DFT results

SrCa2In2Ge (space group Cmcm), neutral In vacancy, 36-atom cell / HISS / average DOS within approximately ±0.4 eV of the Fermi level 0.343 states/eV per atom
In$_3$RuY$_2$ (space group P6$_3$/mmc) / TASK / average DOS within approximately ±0.4 eV of the Fermi level 0.451 states/eV per atom
CoAgCu (space group C2/m), neutral Co vacancy, 36-atom cell / HISS / average DOS within approximately ±0.4 eV of the Fermi level 0.221 states/eV per atom / spin polarization around the Fermi energy -8.95 % / net spin magnetic moment per cell 21.74 Bohr magnetons / largest atomic spin magnetic moment 2.041 Bohr magnetons
NiVSrAs$_2$ (space group I$\bar{4}$m2), Zn dopant on a Ni site (Zn$_{Ni}$), 1 in 5 / DFT-PBEsol / average DOS within approximately ±0.4 eV of the Fermi level 0.576 states/eV per atom / spin polarization around the Fermi energy 35.01 % / net spin magnetic moment per cell 6.417 Bohr magnetons / largest atomic spin magnetic moment 1.216 Bohr magnetons
L12 InAg$_3$, Ru dopant on an Ag site (Ru$_{Ag}$), 1 in 24 / r²SCAN-L / average DOS within approximately ±0.4 eV of the Fermi level 0.379 states/eV per atom
GaHf$_3$N (space group Cmcm) / DFT-PBEsol / average DOS within approximately ±0.4 eV of the Fermi level 0.504 states/eV per atom
CrZr$_2$LaN$_4$ (space group P2$_1$/m) / DFT-r2SCAN / average DOS within approximately ±0.4 eV of the Fermi level 0.445 states/eV per atom
ZnIr$_3$ (space group I4/mmm), Ag dopant on a Zn site (Ag$_{Zn}$), 1 in 8 / DFT-HSE06 / average DOS within approximately ±0.4 eV of the Fermi level 0.450 states/eV per atom
Ni$_3$La$_4$CO$_7$ (space group Immm), far pair / OFR2 / average DOS within approximately ±0.4 eV of the Fermi level 0.266 states/eV per atom / spin polarization around the Fermi energy -10.24 % / largest atomic spin magnetic moment 0.584 Bohr magnetons
MoPd12Au3 (space group P4/mmm), Ni substituting for Au (site 2 of 2), 1 in 6 / DFT-r2SCAN / average DOS within approximately ±0.4 eV of the Fermi level 0.991 states/eV per atom / spin polarization around the Fermi energy -12.41 % / largest atomic spin magnetic moment 1.290 Bohr magnetons
Ru$_2$ZrBa$_3$O$_9$ (space group P6$_3$/mmc) / DFT-r2SCAN / average DOS within approximately ±0.4 eV of the Fermi level 0.460 states/eV per atom
Fe2CoAl (space group F-43m) / DFT-PBEsol / average DOS within approximately ±0.4 eV of the Fermi level 0.838 states/eV per atom / largest atomic spin magnetic moment 2.515 Bohr magnetons
Al$_3$Sc$_5$ (space group C2/m), Ge dopant on an Al site (Ge$_{Al}$) (next to 12 Sc), 1 in 12 / r²SCAN+SOC / average DOS within approximately ±0.4 eV of the Fermi level 0.935 states/eV per atom
ordered Sn$_{0.6}$Ge$_{0.4}$ (space group Cm), neutral Sn vacancy defect (Vac$_{Sn}$) (site 2 of 6), 30-atom cell / DFT (LDA) / average DOS within approximately ±0.4 eV of the Fermi level 0.300 states/eV per atom
Pd$_4$Pt$_3$Hf (space group C2/m) / HSE12 / average DOS within approximately ±0.4 eV of the Fermi level 0.455 states/eV per atom
PdBaP (space group P2$_1$3), neutral P vacancy defect (Vac$_{P}$), 24-atom cell / DFT-HSE06 / average DOS within approximately ±0.4 eV of the Fermi level 0.367 states/eV per atom
NiPtV$_6$ (space group Pm$\bar{3}$), Li dopant on a Ni site (Li$_{Ni}$), 1 in 4 / optB88-vdW / average DOS within approximately ±0.4 eV of the Fermi level 1.226 states/eV per atom
V2Ru3 (space group I4/mmm), neutral V vacancy, 25-atom cell / MS0 / average DOS within approximately ±0.4 eV of the Fermi level 0.648 states/eV per atom
Ga$_4$Pd$_3$IrY$_2$ (space group P$\bar{4}$m2), Pt dopant on an Ir site (Pt$_{Ir}$), 1 in 4 / rMGGAC / average DOS within approximately ±0.4 eV of the Fermi level 0.516 states/eV per atom
PtSc$_6$Te$_2$ (space group P31m), neutral Te vacancy defect (Vac$_{Te}$), 27-atom cell / DFT-PBEsol / average DOS within approximately ±0.4 eV of the Fermi level 1.169 states/eV per atom
ordered Rh$_3$Mg$_2$In$_{0.5}$Ga$_{0.5}$ (space group I4/mmm) / DFT-HSE06 / average DOS within approximately ±0.4 eV of the Fermi level 0.298 states/eV per atom / formation energy referenced to the P4/mmm phases of Rh$_3$Mg$_2$In and Rh$_3$Mg$_2$Ga 17.63 meV per atom
GaTi$_2$N MAX phase, Bi dopant on a Ti site (Bi$_{Ti}$), 1 in 16 / DFT-PBEsol / average DOS within approximately ±0.4 eV of the Fermi level 0.467 states/eV per atom
ytterbium nickel borocarbide (YbNi$_2$B$_2$C) (space group I4/mmm) / AM05 / average DOS within approximately ±0.4 eV of the Fermi level 0.239 states/eV per atom
Re$_2$Sc (space group P6$_3$/mmc) / DFT-r2SCAN / average DOS within approximately ±0.4 eV of the Fermi level 0.646 states/eV per atom
AlPt$_9$La$_3$B$_2$ (space group P$\bar{3}$m1) / r²SCAN+SOC / average DOS within approximately ±0.4 eV of the Fermi level 0.306 states/eV per atom
Ni$_3$IrSe$_8$ (space group P$\bar{3}$m1) / rVV10 / average DOS within approximately ±0.4 eV of the Fermi level 0.493 states/eV per atom / G$_{Hill}$ 25.41 GPa / Young's modulus (Voigt–Reuss–Hill average) 66.79 GPa / single-crystal elastic constant C11 143.5 GPa / single-crystal elastic constant C12 53.49 GPa / single-crystal elastic constant C13 32.38 GPa
Ta4Nb2C3 (space group P31m) / DFT-PBEsol / average DOS within approximately ±0.4 eV of the Fermi level 0.339 states/eV per atom
diniobium carbide (Nb$_2$C) (space group P$\bar{3}$m1), Ru dopant on a Nb site (Ru$_{Nb}$), 1 in 18 / DFT-HSE06 / average DOS within approximately ±0.4 eV of the Fermi level 0.305 states/eV per atom
In$_5$Ag$_2$ (space group I4/mmm), Ge dopant on an In site (Ge$_{In}$) (site 2 of 3), 1 in 25 / DFT (LDA) / average DOS within approximately ±0.4 eV of the Fermi level 0.388 states/eV per atom
Al$_5$Sc$_4$Ba (space group P4/mmm), Sn dopant on an Al site (Sn$_{Al}$) (site 3 of 3), 1 in 20 / HSEsol / average DOS within approximately ±0.4 eV of the Fermi level 0.466 states/eV per atom
C54 titanium disilicide (space group Fddd), Ir dopant on a Si site (Ir$_{Si}$), 1 in 24 / r²SCAN+D3(BJ)-ATM / average DOS within approximately ±0.4 eV of the Fermi level 0.396 states/eV per atom
Nb6VPt (space group I4/mmm), neutral Nb-on-Pt antisite, 32-atom cell / DFT-PBEsol / average DOS within approximately ±0.4 eV of the Fermi level 1.003 states/eV per atom